* gaseous NbO2, name: niobium dioxide: ωB97X-D3(BJ) Hirshfeld atomic charge of Nb 0.84 e, Hirshfeld partial charge on each oxygen atom -0.42 e, Hirshfeld Nα − Nβ for the Nb atom 1.00, Hirshfeld spin population on each O atom 0.00
* an isolated pair of neutral Ar and Ru atoms, lowest electronic state found, head-on collision, by centre-of-mass energy: scalar-relativistic r²SCAN (remark: not checked against measurements) minimum internuclear distance at a collision energy of 1000 eV 0.563 angstrom, minimum internuclear distance at a collision energy of 3000 eV 0.3853 angstrom
* YIrSn (space group Pnma), r2SCAN structure, axes b < a < c: LAK G/A (ballistic) across (001) 0.280 ×10¹⁵ S/m², G/A (ballistic) across (100) 0.480 ×10¹⁵ S/m², G/A (ballistic) across (010) 0.436 ×10¹⁵ S/m², G/A (ballistic) across (110) 0.473 ×10¹⁵ S/m², G/A (ballistic) across (101) 0.438 ×10¹⁵ S/m², G/A (ballistic) across (011) 0.406 ×10¹⁵ S/m²
* amorphous InGaZnO4 with 6.9 OH groups/nm², O atom (in Cl2HOZr; bonded to H and Zr, and to In of the surface) of the adsorbed product of the step O-ZrCl3* + H2O → O-ZrCl2(OH)* + HCl (earlier: ZrCl4 binds at O-H and loses Cl as HCl), coverage 0.86 per nm²: PBEsol ΔSCF on r²SCAN+rVV10 geometries (remark: its lab check passed, but had no case like this; one small patch, and a learned potential made the glass; the surface is metastable, as it has a lower form; the product may have lower forms) O 1s BE (vs. E_vac of the adsorbate-free surface, one-point calibration to experiment) 536.15 eV, binding energy offset of the oxygen 1s photoemission peak from the substrate's own peak 1.51 eV
* β-Si3N4(0001) with 6.0 F and 6.0 NH per nm², recoil ejection of NH from the surface, kick 50° from the outward normal at a random open azimuth to the group NH as a whole, which has 2 N-Si bonds to the surface and whose N lies 1.32 Å below the highest atom, 1.50 nm² cell at 0 K: r2SCAN mean length of its N-Si bonds to the surface (before the kick) 1.70 Å, N-H bond length within the group (before the kick) 1.02 Å, total Bader charge of the group before recoil -1.51 e, Bader charge on the kicked N atom before the kick -1.98 e, average net atomic charge (Bader) per Si atom bonded to it before the recoil is applied 3.10 e
* amorphous indium zinc oxide with an atomic In:Zn ratio of 2:1, Zn atom (bonded to 4 O at 1.88 to 2.08 Å), defect-free, quenched sample 2: r2SCAN (remark: such values missed their lab check; a learned potential made the glass) ⁶⁷Zn quadrupolar coupling constant C_Q 32.0 MHz, asymmetry ηQ of the quadrupole coupling tensor 0.10
* Rh(CH3C(O)CC(CH3)O)(CO)2(ad) → Rh(CO)2(ad) + CH3C(O)CC(CH3)O(ad) on RhAl(110) (Al/Rh termination): optB88-vdW//rev-vdW-DF2 (remark: this method puts whole depositions too far uphill) energy of reaction with all species adsorbed separately -0.47 eV
* low quartz (SiO2), C(O)-C(Si), charge 0, C1 symmetry, local vibrational mode: the 3rd highest of 3, in a phonon gap: r2SCAN fractional contribution to the kinetic energy of the mode from one oxygen atom located 1.33 Å from the defect carbon 0.26, mode kinetic energy fraction on the defect C closest to C 0.20, fractional contribution to the kinetic energy of the mode from one oxygen atom located 1.40 Å from the defect carbon 0.12, fraction of the mode's kinetic energy on a nearby Si atom (larger contribution of 2 such atoms) 0.11, E_kin(atom)/E_kin(mode) for the defect C nearest to O 0.10, fraction of the mode's kinetic energy on a nearby Si atom (smaller contribution of 2 such atoms) 0.06
* Ti (space group P63/mmc), solute Cu atoms: PBEsol on r²SCAN geometries (remark: the same calculation in r2SCAN missed its lab check) activation energy for interstitial diffusion at equilibrium, referenced to the most stable site 2.04 eV
* the reaction TaNF4* → TaNF3* + F* on N-terminated ε-TaN(10-11): r²SCAN+rVV10//rev-vdW-DF2 (remark: the same calculation in rev-vdW-DF2 missed its lab check) energy barrier for the surface reaction from the adsorbed initial state 0.26 eV
* clean Ru(0001), reaction SiMe3Cl → C3H8ClSi* + H* (by C-H scission; SiMe3Cl = chlorotrimethylsilane), 1.01 nm² cell, gas at 10 Pa: transition-state theory on optB88-vdW//r²SCAN+rVV10 (remark: r2SCAN+rVV10 missed its lab check on sticking probabilities; assumes that the H is carried off) log10 of net reaction events per site per second at 150 °C, disregarding competing reactions 2.0, log10 of net reaction events per site per second at 250 °C, disregarding competing reactions 1.7, log10 of net reaction events per site per second at 350 °C, disregarding competing reactions 1.6, log10 of net reaction events per site per second at 450 °C, disregarding competing reactions 1.5
* an O vacancy near the interface of Si2N2O on Si(001), 2.8 Å into the amorphous Si2N2O from interface 2, at a site bonded to 2 Si: HISS (remark: one site in one model; the same calculation in HSE06 missed its lab check) Et − Ev (+2/0), Si 0.48 eV